[WC] BaSrTl2I6 in R3, neutral Ba-on-Tl antisite (site 2 of 2), 30-atom cell: net magnetic moment of the simulation cell (spin only) = 0.999 μ_B, maximum site-projected spin moment = 0.102 μ_B
[HSE] Ba3Si2As4 in C2/c, No. 15: smallest interatomic separation = 2.354 angstrom
[TM] ordered LaIn0.25Ga0.75O3 in P-1, No. 2 (remark: doubtful: it includes the strain energy of another functional's geometry): ΔE_mix vs. Pnma LaInO3 and Pnma LaGaO3 = 17.23 meV per atom
[r²SCAN] Ta5Mo in Cmmm, (010) surface, 20.8 Å film: calculated VBM–CBM gap = 0.0 eV
[r²SCAN] Ca4Al6O13 (calcium aluminum oxide) in I-43m, No. 217, Ti_Al defect, 1/12 substitution: ΔE_sub = 1.7 eV
[r²SCAN] Au3Sb2 (gold antimonide) in R-3m, No. 166, (11-20)-oriented surface, 4.0 Å thick film: surface energy = 0.7 J/m2
[GGA-PBEsol] Ti5CuSb3 (titanium copper antimonide) in P6_3/mcm, No. 193, Ge_Sb defect, 1/12 substitution: electronic DOS in a window of about ±0.4 eV centered on the Fermi energy = 0.753 states/eV per atom
[r²SCAN+SOC] intermetallic Sc2Ga8Al in P4/mmm, No. 123, neutral Al_Ga defect (site 3 of 3), 44-atom cell, chemical potentials of the pure elements (remark: doubtful: it includes the strain energy of another functional's geometry): ΔEf = 0.1 eV
[rMS-RPBEl] Bi2AsTe in R-3m, No. 166, neutral He_i defect, 32-atom cell, chemical potentials of the pure elements (remark: doubtful: it includes the strain energy of another functional's geometry): ΔEf = 1.2 eV
[rMS-RPBEl] Mg2Rh2Al in P4/mbm, (100) surface, 6.3 Å film: vacuum work function = 3.6 eV
[HSE] CuHg2InSe4 (copper mercury indium selenide) in Cm, No. 8, (010)-oriented surface, 8.4 Å thick film: calculated smallest valence-to-conduction band gap at the same k-point = 1.459 eV
[GGA-PBEsol] YTlGeBr6 in P312, No. 149, neutral Vac_Br defect, 27-site supercell: calculated largest energy gap near the Fermi level = 1.701 eV, calculated electronic gap between occupied and empty levels = 0.653 eV
[HSE12s] ordered Zr0.5Ti0.5Se2 in P2/m, No. 10, Mo_Zr defect, 1/4 substitution: net magnetic moment of the simulation cell (spin only) = 2.522 μ_B, maximum site-projected spin moment = 2.055 μ_B
[GGA-PBEsol] TaRuCo in P63/mmc, (10-10) surface, 3.6 Å film: surface energy = 2.9 J/m2
[rVV10] BiSbSe2Te in P2_1/m, No. 11, nanosheet, layer number N = 1: cleavage energy Ecl = 0.4 J/m2
[HSE] ordered Al0.75Ga0.25P0.75Sb0.25 in Amm2, No. 38: calculated VBM–CBM gap = 1.0 eV